Computed values

At the DFT (PBEsol) level, SrCa₂Zn₃(101) surface [P4/mmm] (10.5 Å thick layer) shows a mean density of states in a window of roughly ±0.2 eV centred on EF of 0.585 states/eV per atom. At the vdW-DF2 level, a V(Pb)⁰ center in Zr₅Pb₃Te [P6₃/mcm] (36-atom cell, μi = μi(pure element)) (remark: doubtful: it includes the strain energy of another functional's geometry) shows a formation energy E_f of 2.00 eV.